Crystal; Symmetry; Case; Method; Remark; Result; lab value
CoAl2; Cmcm, no. 63; -; HSE12s; -; Θ_D (elastic) 615.9 K; -
Cu2SnTe3; Imm2, no. 44; under biaxial strain of +1.6% in the (001) plane; r²SCAN; without LO-TO splitting; highest optical phonon frequency at Γ 180 1/cm; -
LiNaSO4; I-4, no. 82; -; HSE06; -; minimum optical phonon frequency ω_min at the Γ point (imaginary modes negative) 115.0 1/cm; -
La2Y2O4TeSe; Amm2; +2% biaxial strain in the (001) plane, other dimensions held; r²SCAN; without LO-TO splitting; highest optical phonon frequency at Γ 553 1/cm; -
gallium mononitride; -; -; PET-OMat-S+D3(BJ) (machine-learned potential); -; "mean κ_lat (T = 300 K) 221.8 W m-1 K-1; κ_lat ⊥ c at 300 K 222.9 W m-1 K-1; lattice thermal conductivity in the c direction at 300 K 219.5 W m-1 K-1; orientation-averaged phonon thermal conductivity at 300 K for isotopically pure material 294.2 W m-1 K-1"; thermal conductivity 2.25 W/(cm K) (wurtzite, 300 K), thermal conductivity 2 W/(cm K) (single crystal, 1e+18 carriers per cm³, in the basal plane, 298 K, n-type, laser flash), thermal conductivity 225 W/(m K) (wurtzite, along c, low defect density, natural isotopes)
ordered AlP0.8As0.2; Imm2, no. 44; -; LDA; -; ΔH_f -0.58 eV atom⁻¹; -
SrPtSi2; R-3m, no. 166; -; PBEsol; without LO-TO splitting; highest optical phonon frequency at Γ 302 1/cm; -
MgZnSe2; Pmc21; -; r²SCAN+D3(BJ)-ATM; -; m_e* 0.18 m_e; -